Computed values

Compound & Symmetry & Case & Theory & Remark & Surface energy per unit area [J m-2] & observed \\
\hline
CaSiN2 & Pbca & (011) surface & DFT (r2SCAN) & - & 1.72 & - \\
Mg4HgCd4S9 & P3m1 & (11-20) surface & DFT (r2SCAN) & - & 0.52 & - \\
Rh3AlBi2 & P63/mcm & (20-23) surface & DFT (r2SCAN) & - & 0.70 & - \\
Zr$_{5}$Cu$_{4}$ & I4/mmm & (001) slab & DFT (r2SCAN) & - & 1.83 & - \\
ordered Ga$_{0.25}$Al$_{0.75}$Sb & P$\bar{4}$3m & (331) slab & r2SCAN+rVV10 & may be polar & 0.90 & - \\
(SF3)(BF4) & P63mc & (0001) surface & r2SCAN+D3 & - & 0.11 & - \\
NaIn$_{2}$N$_{2}$ & R$\bar{3}$m & (01$\bar{1}$5) slab & r2SCAN+rVV10 & - & 0.81 & - \\
NdLuSc$_{2}$O$_{6}$ & Pmc2$_{1}$ & (001) slab & DFT (r2SCAN) & - & 1.40 & - \\
WO$_{3}$ & P2$_{1}$2$_{1}$2$_{1}$ & (210) slab & DFT (r2SCAN) & perhaps lowered by a distortion & 0.50 & - \\
Mg$_{2}$Pd & P6$_{2}$22 & (0001) slab & DFT (r2SCAN) & - & 0.93 & - \\
Ti4O5N2 & P-1 & (010) surface & DFT (r2SCAN) & - & 1.05 & - \\
ThCoBi & F$\bar{4}$3m & (100) slab, NM calculation & DFT (r2SCAN) & - & 1.06 & - \\
AgHg$_{2}$PO$_{4}$ & Pbam & (110) slab & DFT (r2SCAN) & - & 0.43 & - \\
FeCrO$_{3}$ & R$\bar{3}$ & (10$\bar{1}$7) slab & r2SCAN+U & - & 1.56 & - \\
V$_{2}$WC$_{3}$ & P6$_{3}$/mmc & (10$\bar{1}$2) slab & DFT (r2SCAN) & - & 3.19 & - \\
IrRhTaYSb2 (011) & I2_12_12_1 & - & DFT (r2SCAN) & may be polar & 1.70 & - \\
Ba$_{3}$Tb$_{4}$O$_{9}$ & R32 & (01$\bar{1}$5) slab & DFT (r2SCAN) & - & 1.02 & - \\
In$_{2}$TiSe$_{5}$ & C2/m & (110) slab & DFT (r2SCAN) & - & 0.24 & - \\
Ti6CN5 & C2/m & (10-1) surface & DFT (r2SCAN) & - & 1.58 & - \\
Li2Cu5S5 & C2 & (10-2) surface & DFT (r2SCAN) & - & 0.47 & - \\
Lu$_{3}$InO$_{6}$ & R$\bar{3}$ & (11$\bar{2}$3) slab & DFT (r2SCAN) & - & 1.45 & - \\
Ti$_{4}$SiN$_{3}$ & P$\bar{3}$m1 & (10$\bar{1}$3) slab & DFT (r2SCAN) & - & 1.83 & - \\
AgScS$_{2}$ & R$\bar{3}$m & (10$\bar{1}$4) slab & DFT (r2SCAN) & - & 0.33 & - \\
Cs$_{2}$ZnSnS$_{4}$ & C2/c & (11$\bar{2}$) slab & r2SCAN+rVV10 & - & 0.31 & - \\
Li3NiIr5Zn & Cm & (201) surface, no spin & DFT-PBEsol & - & 1.63 & - \\
FeCoBe2 & I4/mmm & (100) surface & DFT (r2SCAN) & - & 2.52 & - \\
BaPd$_{5}$ & P6/mmm & (11$\bar{2}$1) slab & DFT (r2SCAN) & - & 1.24 & - \\
3C-Ag & - & (211) slab & DFT (r2SCAN) & - & 1.04 & Ag (Fm-3m): mean surface energy 1.14 J/m² \\
MoReO6 & Fm-3m & (110) surface & r2SCAN+U & - & 0.71 & - \\
Mn3CoNi2 & P-3m1 & (10-12) surface & DFT (r2SCAN) & - & 2.39 & - \\
RbLi3Lu2O5 & Cmcm & (010) facet & DFT (r2SCAN) & - & 0.82 & - \\
Sr$_{3}$Ta$_{2}$O$_{8}$ & I4$_{1}$/a & (100) slab & DFT (r2SCAN) & - & 0.86 & - \\